Computed values

joséite-B (Bi<sub>4</sub>Te<sub>2</sub>S) was studied in optB86b-vdW, where its formation energy equals -0.21 eV atom⁻¹. Within r2SCAN+U, with independent particles, TiTa<sub>2</sub>O<sub>3</sub> in P4/mmm, #123 (gap: HSE06, wavelength: 310, period: 100, width: 30, height: 150) is found to have a thin-film refractive index (n) at λ = 310 nm of 1.86 and an imaginary part of the film's refractive index at 310 nm of 1.85. The (116) surface of HfZrCu in P4/nmm was studied in r²SCAN, where its surface energy per unit area equals 2.05 J/m^2. Os<sub>3</sub>Ge<sub>4</sub>As<sub>3</sub> in Im-3m, #229 was studied in r2SCAN+rVV10, where its shear modulus G equals 121 GPa and its modulus of elasticity equals 297 GPa.